PBEsol+D3(BJ) gives In3Ga3PAs5 (P1, no. 1) (remark: doubtful: it includes the strain energy of another functional's geometry) an E_mix (ref. Ga6PAs5 and In6PAs5, both Cm) of 17.54 meV per atom.